Calculated properties

| Compound | Symmetry | Method | Remark | Highest-frequency Γ mode without LO–TO splitting [cm^-1] |
|---|---|---|---|---|
| BaCa2LaNi | P4/mmm | MACE-MPA-0 (machine-learned potential) | without LO-TO splitting | 184 |